Calculated properties

We ran PBEsol on HSE06 geometries on Mg on In's site next to Sn on In's site in bixbyite In2O3 (Ia-3) (charge +1, spin 1/2, on the In site with 6 O at a mean 2.18 Å and the In site with 6 O at a mean 2.19 Å, about C1 symmetry, nucleus: In with 6 O at 2.13 to 2.27 Å, 4.64 Å from the atom with the most spin) (remark: the isotropic part lacks core polarization) and found that its isotropic ¹¹⁵In hyperfine coupling a is -79.2 MHz and its axial ¹¹⁵In hyperfine coupling b (A∥ = a + 2b) is 5.29 MHz. When the (V$_{\mathrm{In}}$ + O$_{\mathrm{P}}$) complex in InP (charge -1, spin 1/2, about Cs symmetry, nucleus: In with 4 P at 2.54 to 2.58 Å, 2.55 Å from the atom with the most spin, mean of 2 alike) is calculated with r²SCAN on HSE06 geometries (remark: the isotropic part lacks core polarization; in a test radical the isotropic part was over 25% off the all-electron value), the isotropic ¹¹⁵In hyperfine coupling a is -85.5 MHz and the axial ¹¹⁵In hyperfine coupling b (A∥ = a + 2b) is 1.75 MHz.